At the r²SCAN+rVV10 level, YAuAl (space group Pnma) shows a DOS near E<sub>F</sub> (about ±0.4 eV) of 0.465 states/eV per atom.
According to DFT-PBEsol, a ruthenium-on-cobalt substitution (5-fold site) in La<sub>2</sub>RhCo<sub>3</sub>As<sub>4</sub> (space group C222) (1 of 9 replaced) has a DOS near E<sub>F</sub> (about ±0.4 eV) of 0.636 states/eV per atom, a spin polarization P close to the Fermi level of 3.80 %, a total spin magnetic moment of the cell of 2.579 μB and a highest spin magnetic moment among all atomic sites of 0.779 μB.
According to BEEF-vdW, an aluminum-on-iron substitution in iron tetraboride (space group Pnnm) (1 of 8 replaced) has a DOS near E<sub>F</sub> (about ±0.4 eV) of 0.357 states/eV per atom.
According to HISS, a neutral N vacancy (site 1 of 3) in Hf6CN5 (space group R-3) (48-atom cell) has a DOS near E<sub>F</sub> (about ±0.4 eV) of 0.166 states/eV per atom.
According to hybrid DFT (HSE06), a vanadium-on-tantalum substitution (site 2 of 3) in Ta<sub>6</sub>Mo (space group I4/mmm) (1 of 30 replaced) has a DOS near E<sub>F</sub> (about ±0.4 eV) of 0.937 states/eV per atom.
According to HLE17, WMoCr (space group P3m1) has a DOS near E<sub>F</sub> (about ±0.4 eV) of 0.697 states/eV per atom.
According to DFT (LDA), neutral hydrogen at an interstitial site in MgAgF<sub>4</sub> (space group P2<sub>1</sub>/c) (24 atoms per supercell) has a DOS near E<sub>F</sub> (about ±0.4 eV) of 0.300 states/eV per atom.
At the SOGGA level, ScTiCu4GaAl (space group P4/mmm) shows a DOS near E<sub>F</sub> (about ±0.4 eV) of 0.321 states/eV per atom.
According to r²SCAN+D3(BJ), Si<sub>4</sub>C<sub>3</sub>Ge (space group Pmn2<sub>1</sub>) has a DOS near E<sub>F</sub> (about ±0.4 eV) of 0.115 states/eV per atom.
According to mBEEF, Hf<sub>4</sub>NbC<sub>2</sub>N<sub>3</sub> (space group Cm) has a DOS near E<sub>F</sub> (about ±0.4 eV) of 0.269 states/eV per atom.
According to DFT (r2SCAN), UPtGa (space group P-62m) has a DOS near E<sub>F</sub> (about ±0.4 eV) of 0.976 states/eV per atom, a spin polarization P close to the Fermi level of 54.05 % and a highest spin magnetic moment among all atomic sites of 2.313 μB.
At the rev-vdW-DF2 level, TiMo<sub>3</sub>S<sub>5</sub>Se<sub>3</sub> (space group Cm) shows a DOS near E<sub>F</sub> (about ±0.4 eV) of 0.327 states/eV per atom.
According to vdW-DF3-opt1, a neutral vacancy on the yttrium sublattice (next to 2 P and 3 S) in Y<sub>8</sub>P<sub>3</sub>S<sub>4</sub> (space group C2/m) (30 atoms per supercell) has a DOS near E<sub>F</sub> (about ±0.4 eV) of 0.372 states/eV per atom.
According to DFT-PBEsol, Ga substituting for In in Mg2TiRh4In (space group P4/mmm) (1 in 4) has a DOS near E<sub>F</sub> (about ±0.4 eV) of 0.276 states/eV per atom.
At the DFT-PBEsol level, a neutral vacancy on the silicon sublattice (next to 3 Mo, 5 Si and 2 Zr) in Zr<sub>2</sub>MoSi<sub>6</sub> (space group C222) (36 atoms per supercell) shows a DOS near E<sub>F</sub> (about ±0.4 eV) of 0.366 states/eV per atom.
At the optB86b-vdW level, a neutral Zr vacancy (site 3 of 4) in HfZr4NbN6 (space group P3m1) (36-atom cell) shows a DOS near E<sub>F</sub> (about ±0.4 eV) of 0.297 states/eV per atom.
According to DFT-PBEsol, SnSi<sub>3</sub>C (space group C2/m) has a DOS near E<sub>F</sub> (about ±0.4 eV) of 0.309 states/eV per atom.
At the DFT-PBEsol level, a neutral vacancy on the nitrogen sublattice (next to 2 Ti and 4 Zr) in ZrTi<sub>2</sub>N<sub>3</sub> (space group I4/mmm) (30 atoms per supercell) shows a DOS near E<sub>F</sub> (about ±0.4 eV) of 0.414 states/eV per atom.
According to rMS-RPBEl, Zr<sub>5</sub>ScSn<sub>2</sub> (space group I4/mmm) has a DOS near E<sub>F</sub> (about ±0.4 eV) of 1.115 states/eV per atom and an energy relative to the composition-weighted average of Sc<sub>3</sub>Sn and Zr<sub>3</sub>Sn in their Pm-3m forms of -2.250 meV per atom.
At the DFT-PBEsol level, a neutral H interstitial in CaNbSi2O7 (space group C2) (33-atom cell) shows a DOS near E<sub>F</sub> (about ±0.4 eV) of 0.509 states/eV per atom.
At the WC level, Rh substituting for Pt (next to 3 Pt and 3 Te) in mitrofanovite Pt3Te4 (space group R-3m) (8.33% Rh) shows a DOS near E<sub>F</sub> (about ±0.4 eV) of 0.368 states/eV per atom.
At the DFT (r2SCAN) level, neutral hydrogen at an interstitial site in Pt<sub>3</sub>Cu<sub>2</sub>Al<sub>3</sub> (space group P4mm) (32 atoms per supercell) shows a DOS near E<sub>F</sub> (about ±0.4 eV) of 0.333 states/eV per atom.
At the hybrid DFT (HSE06) level, a copper-on-iridium substitution in A15 Mo<sub>3</sub>Ir (1 of 8 replaced) shows a DOS near E<sub>F</sub> (about ±0.4 eV) of 0.800 states/eV per atom.
At the DFT (r2SCAN) level, a ruthenium-on-cobalt substitution in Fe<sub>6</sub>CoPt (space group Pmmm) (1 of 4 replaced) shows a DOS near E<sub>F</sub> (about ±0.4 eV) of 0.515 states/eV per atom, a spin polarization P close to the Fermi level of -45.12 %, a total spin magnetic moment of the cell of 77.05 μB and a highest spin magnetic moment among all atomic sites of 3.094 μB.
At the DFT (r2SCAN) level, Pd<sub>5</sub>Au<sub>2</sub>Sb (space group C2/m) shows a DOS near E<sub>F</sub> (about ±0.4 eV) of 0.411 states/eV per atom.
At the DFT (LDA) level, Au substituting for Pd in Ti2PtPd (space group Cmmm) (1 in 8) shows a DOS near E<sub>F</sub> (about ±0.4 eV) of 1.106 states/eV per atom.
According to hybrid DFT (HSE06), a barium-on-calcium substitution in Ca<sub>2</sub>Rh<sub>3</sub>Pt (space group R-3m) (1 of 8 replaced) has a DOS near E<sub>F</sub> (about ±0.4 eV) of 0.515 states/eV per atom.
At the DFT (r2SCAN) level, ZrMn<sub>6</sub>AlSn<sub>5</sub> (space group P-6m2) shows a DOS near E<sub>F</sub> (about ±0.4 eV) of 0.643 states/eV per atom, a spin polarization P close to the Fermi level of -41.06 % and a highest spin magnetic moment among all atomic sites of 3.623 μB.
At the DFT (LDA) level, CdPtSi (space group Pnma) shows a DOS near E<sub>F</sub> (about ±0.4 eV) of 0.324 states/eV per atom.
At the DFT (r2SCAN) level, a neutral vacancy on the ruthenium sublattice (site 1 of 2) in Ru<sub>2</sub>Ni<sub>3</sub>CuAl<sub>6</sub> (space group P4mm) (48 atoms per supercell) shows a DOS near E<sub>F</sub> (about ±0.4 eV) of 0.371 states/eV per atom.
According to r²SCAN+rVV10, a silver-on-nickel substitution (site 4 of 5) in PtNi<sub>7</sub>Ge<sub>8</sub> (space group Cm) (1 of 14 replaced) has a DOS near E<sub>F</sub> (about ±0.4 eV) of 0.320 states/eV per atom.
According to HISS, β-tungsten has a DOS near E<sub>F</sub> (about ±0.4 eV) of 0.230 states/eV per atom.